r²SCAN and r²SCAN+rVV10 gives Sc₂GeTe₄ (space group C2/m, No. 12) a wavenumber of the highest-lying longitudinal polar phonon of 259 cm⁻¹.
r²SCAN+rVV10 predicts that YAgTe₂ (space group P3m1, No. 156) has an Ag root mean square displacement (1D RMSD) at 298 K of 0.161 Å, an Y root mean square displacement (1D RMSD) at 298 K of 0.121 Å and a Te root mean square displacement (1D RMSD) at 298 K of 0.118 Å.
r2SCAN gives Ti₂Pd₂InSb (space group I4̄2d, No. 122) a max. phonon frequency of 247 cm⁻¹, a DOS-weighted average phonon frequency ωav of 167 cm⁻¹, a Debye characteristic temperature from the first moment of the phonon spectrum of 320 K, a largest phonon DOS gap of 22 cm⁻¹, a vibrational zero-point energy of 31.0 meV atom⁻¹ and a specific heat capacity at constant volume cV (T = 298 K) of 0.259 J/(g K).
r2SCAN gives Cu₃Al (space group P6₃/mmc, No. 194) a superconducting Tc for a Coulomb pseudopotential of 0.10 of 0.00 K and a superconducting Tc for a Coulomb pseudopotential of 0.16 of 0.00 K.